We ran Boltzmann equation in r2SCAN on potassium iodate (KIO3) (space group R3c) (temperature: 300) and found that its mean relative spectral width of the phonon modes at 300 K from Boltzmann transport theory at the r²SCAN level is 19.70 %.